Formula & Space group & System & Method & Remark & Result \\
\hline
rhombohedral Au$_3$Cu$_3$Sn$_2$ & #166 & - & LAK & - & electronic density of states near the Fermi level (within about 0.2 eV) 0.255 states/eV per atom \\
rhombohedral Sn$_2$CGe & #160 & +0.75% biaxial strain in the (0001) plane & PBE & - & electronic density of states near the Fermi level (within about 0.2 eV) 0.175 states/eV per atom \\
rhombohedral Hf$_4$ZrC$_5$ & #166 & - & LDA & - & electronic density of states near the Fermi level (within about 0.2 eV) 0.147 states/eV per atom \\
orthorhombic Pt$_2$GeSi & #51 & +3% biaxial strain in the (001) plane & PBE & - & electronic density of states near the Fermi level (within about 0.2 eV) 0.200 states/eV per atom; energy relative to the unstrained structure 19.34 meV per atom; average in-plane normal stress (+ tensile, − compressive) 6.573 GPa \\
hexagonal TaSnS$_4$ & #187 & - & optB88-vdW & - & electronic density of states near the Fermi level (within about 0.2 eV) 0.494 states/eV per atom \\
cubic LiMgPtSn & #216 & - & PBEsol & - & electronic density of states near the Fermi level (within about 0.2 eV) 0.269 states/eV per atom \\
B2 RuAl & - & - & WC & - & electronic density of states near the Fermi level (within about 0.2 eV) 0.784 states/eV per atom; average Fermi velocity 5.623 10⁵ m/s \\
NbTe$_2$ & - & 2D sheet & PBEsol+SOC & - & electronic density of states near the Fermi level (within about 0.2 eV) 1.043 states/eV per atom \\
monoclinic NbWAsP$_3$ & #8 & +1.2% biaxial strain in the (001) plane & revPBE & - & electronic density of states near the Fermi level (within about 0.2 eV) 0.436 states/eV per atom \\
SnGe3 & R3m & - & LDA & - & electronic density of states near the Fermi level (within about 0.2 eV) 0.094 states/eV per atom \\
hexagonal Pt$_6$GeSi$_2$ & #189 & -1% biaxial strain in the (0001) plane & PW91 & - & electronic density of states near the Fermi level (within about 0.2 eV) 0.232 states/eV per atom \\
hexagonal Nb$_2$VN$_3$ & #187 & at 8 GPa & PBEsol & - & electronic density of states near the Fermi level (within about 0.2 eV) 0.144 states/eV per atom \\
rhombohedral TiTa & #166 & - & LDA & - & electronic density of states near the Fermi level (within about 0.2 eV) 1.531 states/eV per atom; average Fermi velocity 4.178 10⁵ m/s \\
orthorhombic PtNiSi$_2$ & #31 & +1.5% uniaxial strain along [010], other dimensions held & RPBE & - & electronic density of states near the Fermi level (within about 0.2 eV) 0.276 states/eV per atom \\
monoclinic HfTa$_2$Mo$_2$C$_5$ & #12 & +3% shear strain between [100] and [010] & r2SCAN & - & electronic density of states near the Fermi level (within about 0.2 eV) 0.285 states/eV per atom \\
tetragonal Sr$_2$TiNbO$_6$ & #123 & +2.4% biaxial strain in the (100) plane & LDA & - & electronic density of states near the Fermi level (within about 0.2 eV) 0.220 states/eV per atom \\
Au2In3Sb & R3m & -0.75% biaxial strain in the (0001) plane & PBE & - & electronic density of states near the Fermi level (within about 0.2 eV) 0.403 states/eV per atom; average in-plane normal stress (+ tensile, − compressive) -0.436 GPa \\
orthorhombic TiGeSi & #22 & -1.5% uniaxial strain along [001] & PBEsol & - & electronic density of states near the Fermi level (within about 0.2 eV) 0.355 states/eV per atom \\
hexagonal LiCuSb & #186 & - & PW91 & doubtful & electronic density of states near the Fermi level (within about 0.2 eV) 0.461 states/eV per atom \\
cubic CdAl & #227 & - & rSCAN & doubtful & electronic density of states near the Fermi level (within about 0.2 eV) 0.346 states/eV per atom \\
WPCl & P-6m2 & - & LDA & - & electronic density of states near the Fermi level (within about 0.2 eV) 0.624 states/eV per atom \\
PtHg2 & P4/mmm & -3% uniaxial strain along [110] & PBEsol & - & electronic density of states near the Fermi level (within about 0.2 eV) 0.330 states/eV per atom; energy relative to the unstrained structure 1.801 meV per atom; σ (uniaxial, tension positive) -0.981 GPa \\
tetragonal CaPd$_2$As$_2$ & #139 & - & revPBE & - & electronic density of states near the Fermi level (within about 0.2 eV) 0.398 states/eV per atom \\
trigonal IrTe$_2$ & - & -1.5% biaxial strain in the (11-20) plane & r2SCAN+D3(BJ) & - & electronic density of states near the Fermi level (within about 0.2 eV) 0.525 states/eV per atom; average Fermi velocity 6.205 10⁵ m/s; energy relative to the unstrained structure 3.282 meV per atom; average in-plane normal stress (+ tensile, − compressive) -1.569 GPa \\